First-principles data

DFT (r2SCAN) run on Nb4Ru (C2/m), (310) surface finished: WF = 4.0 eV
hybrid DFT (HSE06) run on As2Cs2Si (Ibam) finished: theoretical energy band gap = 1.8 eV
hybrid DFT (HSE06) run on Ga2O7Si2 (P-1) finished: formation enthalpy = -2.4 eV/atom
DFT (r2SCAN) run on perovskite CrHoO3, (121) facet (remark: 4f levels left out) finished: ionization energy = 5.0 eV
DFT (r2SCAN) run on ThRu3Si2 (P6/mmm) finished: formation enthalpy = -0.8 eV/atom
Boltzmann equation in r²SCAN, with W's mass set to 96 run on BaO12P2W2 (P21/c), temperature: 300, mass of: W, mass: 96.0 finished: directionally averaged κ_L at 300 K from the r2SCAN phonon BTE with one element's mass altered = 2.66 W/(m·K), lattice thermal conductivity along the most conductive direction at 300 K (BTE, r2SCAN, atomic mass of one element changed) = 3.93 W/(m·K), smallest principal component of the lattice thermal conductivity tensor at 300 K from the Boltzmann transport equation with r²SCAN and a modified mass for one element = 1.96 W/(m·K), lattice thermal conductivity anisotropy κ_max/κ_min at 300 K with one element's mass changed (BTE, r2SCAN) = 2.01, direction-averaged κ_L at 300 K without isotope scattering (r2SCAN phonon BTE, modified atomic mass for one element) = 2.67 W/(m·K), mean relative phonon linewidth at 300 K (BTE, r2SCAN, one element's mass changed) = 1.68 %
DFT (r2SCAN) run on AgInTe3Zn (Cm) finished: phononic thermal conductivity κ_ph parallel to the crystallographic a axis at 300 K from the BTE at the r2SCAN level = 2.50 W/(m·K), phonon thermal conductivity along b at 300 K from r²SCAN Boltzmann transport calculations = 2.86 W/(m·K), c-axis lattice thermal conductivity at 300 K from the Boltzmann transport equation with r2SCAN = 2.31 W/(m·K), phonon MFP at 50% of cumulative κ_L at 300 K from the Boltzmann transport equation with r2SCAN = 110.6 nm, isotope-pure κ_ph at T = 300 K, averaged over directions (BTE, r2SCAN) = 2.59 W/(m·K), Γ_4ph/Γ_total of heat-carrying phonons at 300 K (r2SCAN, BTE) = 25.1 %
r²SCAN+rVV10 run on HP2 (C2/m) finished: theoretical lowest direct bandgap = 1.92 eV
DFT (r2SCAN) run on Ag6MnTaSe8 (F-43m) (remark: without scattering by spins) finished: phononic thermal conductivity κ_ph parallel to the crystallographic a axis at 300 K from the BTE at the r2SCAN level = 0.95 W/(m·K), phonon thermal conductivity along b at 300 K from r²SCAN Boltzmann transport calculations = 0.95 W/(m·K), c-axis lattice thermal conductivity at 300 K from the Boltzmann transport equation with r2SCAN = 0.95 W/(m·K), isotope-pure κ_ph at T = 300 K, averaged over directions (BTE, r2SCAN) = 0.95 W/(m·K), phonon thermal conductivity κ_ph in the direction where it is highest, from the Boltzmann equation with r2SCAN at 300 K = 0.95 W/(m·K)
DFT (r2SCAN) run on Ti2Ge (P-62m) finished: shear modulus μ = 81 GPa, E = 205 GPa
hybrid DFT (HSE06) run on MoSeTe (P-3m1) finished: theoretical lowest direct bandgap = 1.67 eV
r²SCAN+rVV10 run on Ca3O12Sn4Sr (Pm) finished: volumetric mass density = 5.81 g cm⁻³, E_compound − E_competing phases = 8 meV atom⁻¹, atomisation energy per atom = 5.40 eV/atom
r²SCAN+rVV10 run on In2Te8Zn5 (C2), temperature: 300 finished: c-axis lattice thermal conductivity at 300 K from the Boltzmann transport equation with r2SCAN = 5.29 W/(m·K)
r²SCAN+U, with HSE06's ε∞ run on Sr2CoTeO6 (P21/c) finished: maximum zone-center phonon frequency with LO-TO splitting = 740 1/cm, 1/ε_∞ − 1/ε_0 = 0.196
r²SCAN+rVV10 run on Fe5Ir3 (R-3m) finished: atomic volume = 13 Å³/atom
Boltzmann equation in r²SCAN run on MgNb4O10 (P1) finished: wave-like tunneling fraction of the lattice thermal conductivity at 300 K calculated with r2SCAN = 6.61 %, κ_L,max/κ_L,min at 300 K (r2SCAN, BTE) = 1.45, minimum over directions of the lattice thermal conductivity κ_l at 300 K from r2SCAN Boltzmann transport = 5.11 W/(m·K), r2SCAN average phonon linewidth-to-frequency ratio at 300 K = 1.7 %, average lattice thermal conductivity at 300 K from the Boltzmann transport equation with r2SCAN = 6.05 W/(m·K)
DFT (r2SCAN) run on ε-NTa (P-62m), (11-20) facet finished: γ_surf = 2.9 J/m²
r²SCAN+rVV10 run on LiO5Sc4 (I4/m) finished: volumetric mass density = 4.25 g cm⁻³, E_compound − E_competing phases = 33 meV atom⁻¹, atomisation energy per atom = 6.52 eV/atom, total density of states (TDOS) at E_F = 0.29 per eV per atom
DFT (r2SCAN) run on CaTi4Rh5 (P4/mmm) finished: atomic volume = 16 Å³/atom
r²SCAN+U, with HSE06's ε∞ run on Ni2O4Si spinel finished: maximum zone-center phonon frequency with LO-TO splitting = 948 1/cm, wavenumber span over which the real part of the dielectric function ε_1 is negative, within 770 to 1250 cm⁻¹ = 146.2 1/cm
hybrid DFT (HSE06) run on Ag2GeMgS4 (I-4) finished: theoretical lowest direct bandgap = 2.43 eV
Meep, on r²SCAN run on KNi4P2 (R-3m) finished: extinction ratio of the wire-grid polariser at a wavelength of 365 nm = 16.4 dB, wire-grid transmission for the passed polarisation at 365 nm = 63 %
DFT (r2SCAN) run on Ag2Ga2S3Se (C2), (001) facet finished: γ_surf = 0.4 J/m²
DFT (r2SCAN) run on Sc2Y (R-3m) finished: atomic volume = 28 Å³/atom
DFT (r2SCAN) run on Cu7Ga3La2 (P2/m) finished: formation enthalpy = -0.3 eV/atom
phonons at Γ and the response to a field (r²SCAN) run on chalcopyrite CdGeP2 (I-42d), temperature: 300, bands: hse06, carriers: holes, doping: 19 finished: static dielectric constant ε_s (AMSET input) = 13.2, effective polar phonon frequency in energy units = 37 meV
r²SCAN+rVV10 run on NaGe2N3 (Cmc21) finished: magnetic moment = 0.0 μB/atom
DFT (r2SCAN) run on Ag2OZr4 (Fd-3m) finished: formation enthalpy = -0.9 eV/atom
DFT (r2SCAN) run on AlLiSe2 (Pna21) finished: bulk modulus B_0 = 40 GPa
DFT (r2SCAN) run on ErFe6Ge6 (P6/mmm), (10-10) facet finished: γ_surf = 1.3 J/m²
r²SCAN+DMFT at 600 K with a fixed double counting run on Co9ThZr2 (R-3m) finished: resistivity change with the assumed scattering rate scaled by 0.1 = 62 %
r²SCAN+rVV10, quasi-harmonic to first order run on KSn4Se8 (R-3m) finished: r2SCAN thermal pressure coefficient at 300 K = 0.71 MPa/K, thermodynamic Gruneisen parameter γ_th at T = 300 K from the r2SCAN meta-GGA = 0.57, direction-averaged linear expansion coefficient α_L(300 K) computed with the r2SCAN functional = 19.0 ×10⁻⁶ K⁻¹